[r2SCAN meta-GGA] Sr2Ga3Al4Si (space group #115): Ga 4s orbital occupancy per atom = 1.1, occupied Ga 4s band center relative to the Fermi level = -6.86 eV, Ga 4p orbital occupancy per atom = 2.6, occupied Ga 4p band center relative to the Fermi level = -3.09 eV, Al 3p orbital occupancy per atom = 2.2, occupied Al 3p band center relative to the Fermi level = -3.83 eV
[r2SCAN meta-GGA] Pa(SO4)2Cl (space group P-3m1): Pa 6d orbital occupancy per atom = 1.6, occupied Pa 6d band center relative to the valence band maximum = -5.16 eV, Pa 5f orbital occupancy per atom = 1.5, occupied Pa 5f band center relative to the valence band maximum = -2.78 eV, S 3p orbital occupancy per atom = 1.2, occupied S 3p band center relative to the valence band maximum = -6.38 eV
[r2SCAN+rVV10] YScSbTe (space group #160): Sb 5p orbital occupancy per atom = 3.9, occupied Sb 5p band center relative to the Fermi level = -2.83 eV, Te 5s orbital occupancy per atom = 1.7, occupied Te 5s band center relative to the Fermi level = -12.18 eV, Te 5p orbital occupancy per atom = 4.6, occupied Te 5p band center relative to the Fermi level = -3.83 eV
[r2SCAN+rVV10] K2MgCdSb2 (space group #115): Sb 5p orbital occupancy per atom = 4.8, occupied Sb 5p band center relative to the valence band maximum = -1.73 eV
[r2SCAN meta-GGA] CaPtP (space group Pmc21): Pt 5d orbital occupancy per atom = 9.0, occupied Pt 5d band center relative to the Fermi level = -4.17 eV, P 3p orbital occupancy per atom = 4.2, occupied P 3p band center relative to the Fermi level = -4.01 eV
[r2SCAN+U+rVV10] Sr3Fe2O5Br2 (space group #139): Fe 3d orbital occupancy per atom = 5.7, occupied Fe 3d band center relative to the valence band maximum = -5.44 eV, O 2p orbital occupancy per atom = 5.3, occupied O 2p band center relative to the valence band maximum = -2.39 eV, Br 4p orbital occupancy per atom = 5.7, occupied Br 4p band center relative to the valence band maximum = -2.29 eV
[r2SCAN meta-GGA] NbCoNiZn (space group #216): Zn 3d orbital occupancy per atom = 9.9, occupied Zn 3d band center relative to the Fermi level = -7.27 eV
[r2SCAN+U] Na3UF7 (space group Cm): U 6d orbital occupancy per atom = 1.2, occupied U 6d band center relative to the valence band maximum = -5.63 eV, U 5f orbital occupancy per atom = 2.6, occupied U 5f band center relative to the valence band maximum = -1.17 eV, F 2p orbital occupancy per atom = 5.6, occupied F 2p band center relative to the valence band maximum = -4.69 eV
[r2SCAN meta-GGA] AgRhSe2 (space group #166): Ag 4d orbital occupancy per atom = 9.8, occupied Ag 4d band center relative to the valence band maximum = -3.92 eV, Rh 4d orbital occupancy per atom = 8.0, occupied Rh 4d band center relative to the valence band maximum = -2.44 eV, Se 4p orbital occupancy per atom = 4.4, occupied Se 4p band center relative to the valence band maximum = -3.41 eV
[r2SCAN+rVV10] BaAgSb (space group #160): Ba 5p orbital occupancy per atom = 6.0, occupied Ba 5p band center relative to the valence band maximum = -14.13 eV, Ag 4d orbital occupancy per atom = 9.9, occupied Ag 4d band center relative to the valence band maximum = -5.22 eV, Sb 5s orbital occupancy per atom = 1.8, occupied Sb 5s band center relative to the valence band maximum = -9.32 eV
[r2SCAN meta-GGA] TiFeRuRh (space group #216): Rh 4d orbital occupancy per atom = 8.3, occupied Rh 4d band center relative to the Fermi level = -3.42 eV
[r2SCAN+rVV10] La6Sn2NF (space group #225): La 5d orbital occupancy per atom = 2.0, occupied La 5d band center relative to the Fermi level = -1.84 eV, La 4f orbital occupancy per atom = 0.2, occupied La 4f band center relative to the Fermi level = -1.73 eV, Sn 5s orbital occupancy per atom = 1.4, occupied Sn 5s band center relative to the Fermi level = -7.28 eV
[r2SCAN meta-GGA] tellurohauchecornite (BiNi9TeS8): Bi 6s orbital occupancy per atom = 1.9, occupied Bi 6s band center relative to the Fermi level = -10.89 eV, Bi 6p orbital occupancy per atom = 2.6, Ni 3d orbital occupancy per atom = 8.8, occupied Ni 3d band center relative to the Fermi level = -2.31 eV, Te 5s orbital occupancy per atom = 1.9
[r2SCAN meta-GGA] La4Cd3In (space group #166): La 5d orbital occupancy per atom = 2.5, occupied La 5d band center relative to the Fermi level = -1.44 eV, La 4f orbital occupancy per atom = 0.1, occupied La 4f band center relative to the Fermi level = -0.86 eV, Cd 4d orbital occupancy per atom = 9.9, occupied Cd 4d band center relative to the Fermi level = -8.91 eV
[r2SCAN meta-GGA] CaScPt2Ga4 (space group #38): Sc 3d orbital occupancy per atom = 1.8, occupied Sc 3d band center relative to the Fermi level = -2.04 eV, Pt 5d orbital occupancy per atom = 9.0, occupied Pt 5d band center relative to the Fermi level = -3.73 eV, Ga 4s orbital occupancy per atom = 1.2, occupied Ga 4s band center relative to the Fermi level = -6.72 eV
[r2SCAN meta-GGA] VPt12Sn3 (space group P4/mmm): V 3d orbital occupancy per atom = 3.7, occupied V 3d band center relative to the Fermi level = -2.47 eV, Pt 5d orbital occupancy per atom = 9.0, occupied Pt 5d band center relative to the Fermi level = -3.64 eV, Sn 5s orbital occupancy per atom = 1.4, occupied Sn 5s band center relative to the Fermi level = -8.41 eV
[r2SCAN meta-GGA] LiLa2Rh4P3 (space group #115): La 5d orbital occupancy per atom = 2.2, occupied La 5d band center relative to the Fermi level = -3.06 eV, La 4f orbital occupancy per atom = 0.2, occupied La 4f band center relative to the Fermi level = -2.16 eV, Rh 4d orbital occupancy per atom = 8.4, occupied Rh 4d band center relative to the Fermi level = -3.06 eV
[r2SCAN meta-GGA] Rh2NiSb (space group I4/mmm): Sb 5p orbital occupancy per atom = 3.2, occupied Sb 5p band center relative to the Fermi level = -5.19 eV
[r2SCAN+rVV10] Ba12Pd5Pt (space group C2/m): Ba 5p orbital occupancy per atom = 6.0, occupied Ba 5p band center relative to the Fermi level = -14.26 eV, Pd 4d orbital occupancy per atom = 9.7, occupied Pd 4d band center relative to the Fermi level = -2.98 eV, Pt 5d orbital occupancy per atom = 9.5, occupied Pt 5d band center relative to the Fermi level = -3.08 eV
[r2SCAN meta-GGA] FeNi3Zn (space group #12): Fe 3d orbital occupancy per atom = 6.6, occupied Fe 3d band center relative to the Fermi level = -3.40 eV, Ni 3d orbital occupancy per atom = 8.9, occupied Ni 3d band center relative to the Fermi level = -2.17 eV, Zn 3d orbital occupancy per atom = 10, occupied Zn 3d band center relative to the Fermi level = -7.59 eV
[r2SCAN meta-GGA] Zr2IrAl (space group #11): Zr 4d orbital occupancy per atom = 3.0, occupied Zr 4d band center relative to the Fermi level = -2.33 eV, Ir 5d orbital occupancy per atom = 7.9, occupied Ir 5d band center relative to the Fermi level = -3.34 eV, Al 3p orbital occupancy per atom = 2.4, occupied Al 3p band center relative to the Fermi level = -2.65 eV
[r2SCAN meta-GGA] ScMn4P2 (space group P42/mnm): Sc 3d orbital occupancy per atom = 2.0, occupied Sc 3d band center relative to the Fermi level = -2.52 eV, Mn 3d orbital occupancy per atom = 5.8, occupied Mn 3d band center relative to the Fermi level = -2.76 eV, P 3p orbital occupancy per atom = 4.0, occupied P 3p band center relative to the Fermi level = -5.01 eV
[r2SCAN meta-GGA] Ag2TaV2S6 (space group #2): Ag 4d orbital occupancy per atom = 9.8, occupied Ag 4d band center relative to the valence band maximum = -4.20 eV, Ta 5d orbital occupancy per atom = 3.6, V 3d orbital occupancy per atom = 3.7, occupied V 3d band center relative to the valence band maximum = -1.99 eV, S 3p orbital occupancy per atom = 4.7
[r2SCAN+rVV10] K8BaSe6 (space group #121): K 3p orbital occupancy per atom = 6.0, occupied K 3p band center relative to the Fermi level = -13.56 eV, Ba 5p orbital occupancy per atom = 6.0, occupied Ba 5p band center relative to the Fermi level = -12.31 eV, Se 4p orbital occupancy per atom = 5.2, occupied Se 4p band center relative to the Fermi level = -0.88 eV